Simulation summary

| compound | symmetry | method | remark | mean atomic volume [Å³/atom] |
|---|---|---|---|---|
| Al₆Sc₂Y | P6/mmm, #191 | PET-OMat-S (machine-learned potential) | - | 19.3 |
| AlCu₃ | C2/m, #12 | DFT (PBEsol) | doubtful: it relaxed to a cell whose proportions differ from the given one's by over 8% | 12.0 |